Calculated properties

[PBEsol] tetragonal LaMg4Si3 (P4/mmm, No. 123): density of states within about 0.4 eV of the Fermi level = 0.319 states/eV per atom
[LDA] rhombohedral SnSb2Te4 (R-3m, No. 166): formation energy = -0.17 eV per atom [experiment: formation enthalpy -140.4 kJ/mol (298 K, EMF)]